{"compound": "pristine W(110) after an uptake of 10.6 Cl atoms nm⁻²", "system": "recoil ejection of WCl from the surface, kick along the outward normal to the group WCl as a whole, which has 10 W-W bonds to the surface and whose W lies 2.38 Å below the highest atom, 0.85 nm² cell at 0 K, one trajectory after a recoil of 10.86 eV", "method": "r2SCAN molecular dynamics", "local moment μ(WCl) (within atomic spheres, t = 16.95 fs) [μ_B]": 0.00, "local moment μ(WCl) (within atomic spheres, t = 35.48 fs) [μ_B]": 0.00, "local moment μ(WCl) (within atomic spheres, t = 55.93 fs) [μ_B]": 1.18, "local moment μ(WCl) (within atomic spheres, t = 77.99 fs) [μ_B]": 2.45, "local moment μ(WCl) (within atomic spheres, t = 106 fs) [μ_B]": 3.21, "local moment μ(WCl) (within atomic spheres, t = 141.72 fs) [μ_B]": 3.11}